Calculated properties

rSCAN gives high quartz (silica) (remark: doubtful: it includes the strain energy of another functional's geometry) a relative energy E_rel (reference: Pna21 structure) of 5.74 meV per atom.
LAK predicts that aluminum oxide (R-3, no. 148) (remark: doubtful: it includes the strain energy of another functional's geometry) has a relative energy E_rel (reference: Pna21 structure) of 68.04 meV per atom.
vdW-DF-cx predicts that zinc germanium nitride (P2_1/c, no. 14) has a relative energy E_rel (reference: Pna21 structure) of 93.62 meV per atom.
PET-OMat-S+D3(BJ) (machine-learned potential) predicts that magnesium silicon nitride (R-3m, no. 166) has a relative energy E_rel (reference: Pna21 structure) of 208.8 meV per atom.